Computed values

Compound & Space group & Case & Method & Remark & Result \\
\hline
NpTeO5 & - & sheet & HSE & - & ionization energy 7.83 eV \\
tetragonal MgZnS$_2$ & #115 & (001) in-plane biaxial strain of +0.75% & HSE & - & volume 21.4 Å³/atom \\
trigonal MgCd$_5$S$_3$Te$_3$ & #156 & - & HSE & - & computed band gap 0.97 eV \\
tetragonal Ta$_5$Cr$_4$ & #139 & (110) in-plane biaxial strain of -2% & r2SCAN-L & - & density of states within about 0.2 eV of the Fermi level 0.815 states/eV per atom \\
orthorhombic NaSrFe$_2$F$_7$ & #74 & - & PBE+U & - & energy of formation -3.12 eV/atom \\
trigonal Mg$_3$Zn$_3$S$_2$Se$_4$ & #156 & - & HSE & - & volume 23.4 Å³/atom \\
orthorhombic WMoRe$_2$Te$_8$ & #44 & - & MACE-MPA-0 (machine-learned potential) & doubtful: it includes the strain energy of another functional's geometry & energy of formation 0.02 eV/atom \\
tetragonal Ag$_2$FeCuBi$_2$O$_8$ & #81 & - & AM05 & - & net moment 0.23 μB/atom \\
tetragonal Yb$_4$SiSe$_3$ & #139 & - & PET-OMat-S (machine-learned potential) & - & energy of formation -1.51 eV/atom \\
cubic Sc$_4$TiTe$_3$ & #221 & - & HSE & - & computed band gap 0.00 eV \\
V2Pt3 & Cmcm & - & GGA-PBEsol & - & elastic Debye temperature 367.7 K \\
tetragonal LiAg$_4$Zn$_4$ & #139 & - & MACE-MPA-0 (machine-learned potential) & - & elastic constant C44 38.13 GPa; Poisson's ratio (Hill average) 0.356; longitudinal speed of sound in a polycrystal 3.496 km/s; transverse speed of sound in a polycrystal 1.654 km/s; elastic Debye temperature 220.4 K \\
ZnB2SiO6 & R-3 & - & r²SCAN & - & volume 8.2 Å³/atom \\
monoclinic Zn$_4$CoIr$_7$ & #5 & - & HSEsol & - & computed band gap 0.00 eV \\
C2H8IN & C2/m & at 1.5 GPa & HSE06+D3(BJ) & - & lowest optical phonon at the zone centre (negative if imaginary) 43.03 cm⁻¹ \\
orthorhombic GaNbO$_4$ & #30 & - & DFT-LDA & doubtful & mean electron mass 1.37 m_e \\
orthorhombic V$_2$SSe$_3$ & #31 & same cell size and shape as Sn$_2$SSe$_3$ & SCAN+rVV10 & - & density of states within about 0.4 eV of the Fermi level 0.559 states/eV per atom; spin polarisation near the Fermi level 47.46 %; largest spin moment on one atom 1.698 μB \\
rhombohedral MnPt$_3$O$_8$ & #166 & - & rev-vdW-DF2 & - & lattice constant a 6.169 Å; lattice constant c 12.93 Å; density 8.980 g/cm³; mean distance to the nearest neighbour 1.980 Å \\
monoclinic RbCuAg$_2$Se$_2$ & #12 & - & GGA-PBEsol & - & energy of formation -0.37 eV/atom \\
cubic YGaO$_3$ & #221 & - & mBEEF & - & mean electron mass 0.54 m_e \\
orthorhombic Mo$_3$Rh$_4$Ni & #35 & - & r²SCAN & - & density of states within about 0.2 eV of the Fermi level 0.942 states/eV per atom \\
trigonal PbNi$_2$Br$_6$ & #162 & - & rVV10 & - & bulk modulus 24 GPa \\
Cs2TlAlCl6 & Fm-3m & -0.75% biaxial strain in the (111) plane & TASK & - & hole mass (harmonic mean over directions) 1.499 m_e \\
La5KS8 & I-4 & - & r²SCAN & - & volume 24.4 Å³/atom \\